Calculated properties

rutile TiO2 [P42/mnm], Mo on Ti's site, charge 0, spin 1, about C2h symmetry, nucleus: Ti with 6 O at 1.89 to 2.00 Å, 2.97 Å from the atom with the most spin, mean of 2 alike / DD-PBE0 on HSE06 geometries (remark: not checked against measurements) / ⁴⁷Ti quadrupolar coupling constant: 17.0 MHz